DFT results

compound & space group & method & result \\
\hline
Ni3AuCu2Sn2 & Amm2 & r²SCAN & lattice constant a 4.289 Å; lattice constant b 5.630 Å; lattice constant c 9.366 Å; density 10.83 g/cm³; mean distance to the nearest neighbour 2.586 Å \\
HfSnO4 & P-4m2 & r²SCAN & lattice constant a 3.560 Å; lattice constant c 5.324 Å; density 8.889 g/cm³; mean distance to the nearest neighbour 2.031 Å \\
La2Co3RuGe4 & P-4m2 & r²SCAN & lattice constant a 4.167 Å; lattice constant c 10.15 Å; density 7.975 g/cm³; mean distance to the nearest neighbour 2.542 Å \\
Ti3Ru2Fe & P4/mmm & r²SCAN & lattice constant a 3.033 Å; lattice constant c 9.080 Å; density 7.983 g/cm³; mean distance to the nearest neighbour 2.616 Å; shortest distance from Ru to its first shell of neighbours 2.639 Å; longest distance from Ru to its first shell of neighbours 2.644 Å \\